Computed values

compound; space group; system; theory; remark; result
β-Si3N4(0001) with 6.0 × 10¹⁴ F/cm² and 6.0 × 10¹⁴ NH/cm²; -; etch step (*N)2(*NH)SiF + HF(g) + H2O(g) → (*N)(*NH)SiF2 + *NH + H2O(g) (HF breaking the Si-N back bond (to *N), with H2O as the proton's relay), periodic slab with a lateral area of 1.50 nm²; HSE06-D3(BJ)//r2SCAN+rVV10; one edge is a state of the slab's back; "calculated gap between the highest occupied and lowest unoccupied levels of the thin slab before reaction, including surface states 4.98 eV; position of the slab's highest filled level prior to reaction, with the vacuum level set to zero -6.93 eV; slab LUMO energy vs. vacuum before the reaction step -1.95 eV; calculated HOMO–LUMO gap of the thin slab after the step (including surface states, any gaseous product removed) 5.03 eV; slab HOMO energy vs. vacuum after reaction, with any gas-phase product removed -6.92 eV; E_LUMO of the reacted slab (E_vac = 0, any gas product removed) -1.89 eV"
AlN(0001) with 0.75 F per top-layer Al atom; -; Si atom (bonded to 3 C and Cl) of intact adsorbed SiMe3Cl, adsorbed at a surface density of 1.00 × 10¹⁴ per cm²; HSE06 ΔSCF on r2SCAN+rVV10 geometries; "not checked against measurements; the slab has an unscreened polarization field; at best metastable, as a reacted form is lower; a bond of the surface opens"; Si 2p3/2 BE shift referenced to Si attached to 3 C and one Cl in chlorotrimethylsilane vapor 1.14 eV
wurtzite GaN; P63mc; Mn_Ga–S_N pair, charge +1, Cs symmetry, local vibrational mode: the 3rd highest of 3, in a phonon gap; RPBE at r2SCAN's lattice; its lab check passed, but had no case like this; mode frequency (harmonic) 368 cm⁻¹
Ti(N(CH3)2)3Cp adsorbed on Si-terminated C54-TiSi2(111) precovered with 4.4 I per nm²; -; simulation cell of 1.82 nm² in the surface plane; rev-vdW-DF2; -; "max. Ti-N bond length (adsorbate) 1.94 angstrom; max. C-N bond length (adsorbate) 1.46 angstrom; max. Ti-C bond length (adsorbate) 2.46 angstrom; length of the C–C bond in the adsorbed state 1.42 angstrom"
α-cristobalite SiO2(101) surface with 4.9 single silanol groups per nm²; -; band of the symmetric C-H stretch of CH2 bonded to two C (one mode per cell) at the reacting site after the step Ru(chd)(CO)3 → Ru(chd)(CO)2* + CO (chd = 1,3-cyclohexadiene), lateral cell size 1.6 nm²; rev-vdW-DF2; "such values missed their lab check in r2SCAN+rVV10; the product may have lower forms"; harmonic normal-mode frequency 2918 cm⁻¹
amorphous 4:1:1 indium-gallium-zinc oxide; -; "O atom (bonded to 2 In and 1 Ga; 3.57 Å from the defect) at an O vacancy holding one H (charge -1; as H on metal; the missing O was bonded to 2 In, 1 Ga and 1 Zn; nearest metals In at 1.7 Å, Ga at 1.8 Å, Zn at 2.3 Å, In at 2.5 Å and Zn at 3.8 Å)"; LAK on r2SCAN geometries; "such values missed their lab check; a learned potential made the glass; metals trap two of the electrons, and in HSE06 such forms are almost never as stable as charge +1"; C_Q (e²qQ/h) of ¹⁷O 4.43 MHz
ZnTe; F-43m; point defect Sc_Zn; r2SCAN+rVV10 with HSE06 band edges + a polaron self-interaction correction; "spin-orbit coupling matters here, and is left out; less sure for a partly filled d or f shell; a charge may not be stable; this method missed its lab check"; "(+/0) donor level above the valence band 1.68 eV; (+/0) donor level below the conduction band 0.64 eV"
amorphous 5:1:6 indium-gallium-zinc oxide; -; "In atom (bonded to 6 O; 3.40 Å from the defect) at an O vacancy (charge +2; the missing O was bonded to 4 Zn; nearest metals Zn at 2.5 Å, Zn at 2.6 Å, Zn at 2.6 Å, Zn at 2.9 Å and Zn at 3.0 Å)"; r2SCAN; "such values missed their lab check, which had only other elements; a learned potential made the glass"; "nuclear quadrupole interaction constant C_Q(¹¹⁵In) -227 MHz; asymmetry ηQ of the quadrupole coupling tensor 0.79"